Calculated properties

| crystal | symmetry | case | functional | remark | formation enthalpy [eV] |
|---|---|---|---|---|---|
| La4Rh3 | I-43d | neutral V_La, in the lanthanum-rich limit, using a cell of 28 atoms | HSE | doubtful: it includes the strain energy of another functional's geometry | 2.90 |
| Pd6CuIn5 | C2/m | neutral Pd vacancy (next to 2 Cu, 6 In and 6 Pd), 24-atom cell, from the pure elements | HSE | doubtful: it includes the strain energy of another functional's geometry | 1.17 |
| Ba3Rh2O7 | I4/mmm | neutral V_Rh, 24-atom cell, chemical potentials of the pure elements | r²SCAN | - | 3.64 |
| Tl2ZnSiTe4 | I-42m | neutral V_Te, 32-atom cell, chemical potentials of the pure elements | MACE-MPA-0 (machine-learned potential) | - | 1.23 |
| Ba2Pd3In | R-3m | neutral Pd_In, 24-atom cell, chemical potentials of the pure elements | r²SCAN | - | -0.42 |
| WTiO4 | P21 | neutral Ti_W, 24-atom cell, chemical potentials of the pure elements | r²SCAN | - | -4.18 |
| Sc3Ti2TaN6 | C2/m | neutral V_Sc (site 2 of 2), 36-atom cell, chemical potentials of the pure elements | HSE | doubtful: it includes the strain energy of another functional's geometry | 3.57 |
| Zn8SSeTe6 | Pmm2 | neutral V_Te (site 2 of 3), 32-atom cell, chemical potentials of the pure elements | MACE-MPA-0+D3(BJ) (machine-learned potential) | - | 3.14 |
| PbSnSSe | Cm | neutral S_Sn (site 1 of 2), 36-atom cell, chemical potentials of the pure elements | HSE | doubtful: it includes the strain energy of another functional's geometry | 2.00 |
| ZnIn5Te8 | C2 | neutral V_In (site 2 of 4), 28-atom cell, chemical potentials of the pure elements | HSE | doubtful: it includes the strain energy of another functional's geometry | 0.59 |
| Ca2VO3 | Immm | neutral v_O (site 1 of 2), 36-atom cell, chemical potentials of the pure elements | r²SCAN | - | 6.45 |
| Hf4MoPd3 | P4/mmm | neutral V_Hf (8-fold site), 32-atom cell, chemical potentials of the pure elements | GGA-PBEsol | - | 2.11 |